OH-terminated α-cristobalite SiO2(101) with 4.9 single Si-OH groups per nm², band of the bend of OH bonded to Si (mixed with the Si-O stretch of OH bonded to Si; motion of the slab's own bonds; the lower in wavenumber of 2 such; one mode per cell) at the reacting site before the step O-SiMe3* + Al2Me6 → O-Al2Me5* + SiMe4 (earlier: SiMe3(NMe2) binds at O-H and loses NMe2 as HNMe2), 1.6 nm² surface cell / PBEsol (remark: not checked against measurements) / out-of-plane IR intensity per cell: 4.8 km/mol